Calculations on the initial uptake of bis(ethylcyclopentadienyl)ruthenium after the inhibitor 3-hexyne (100 Pa; a layer with a one-molecule gap in each cell wherever it stays) on clean Ru(0001) vs. amorphous HfO2 with 6.7 OH/nm² (precursor pressure of 10 Pa) with transition-state theory on optB88-vdW//r2SCAN+rVV10 (no better than guessing on published processes) (remark: r2SCAN+rVV10 missed its lab check on sticking probabilities; first steps on ideal surfaces, not a film's selectivity; one patch of a glass that a learned potential made; the limits are for a further step that takes 1 s or no time; this approach missed its lab check on selectivity; uptake on Ru(0001) is rough) yield a lower limit of log_10[R_uptake(Ru(0001))/R_uptake(HfO2)] at 150 °C of -5.5, a lower limit of log_10[R_uptake(Ru(0001))/R_uptake(HfO2)] at 250 °C of -5.5, a log10(uptake rate on Ru(0001) / uptake rate on HfO2) at 150 °C, upper limit of 7.4 and a log10(uptake rate on Ru(0001) / uptake rate on HfO2) at 250 °C, upper limit of 5.2.